DFT results

Formula, Symmetry, Method, Formation energy [eV per atom], expt.
cubic La2O3, #206, revTPSS, -3.4, "La2O3 (A-type hexagonal, P-3m1): formation enthalpy = -1793.7 kJ/mol"
YVO4, I41/amd, revPBE, -2.9, -
cadmium chloride (CdCl2), #166, vdW-DF3-opt2, -1.3, "formation enthalpy = -389 kJ/mol (C19, 298 K)"
barium indium selenide (Ba2In2Se5), #61, PBEsol, -1.3, -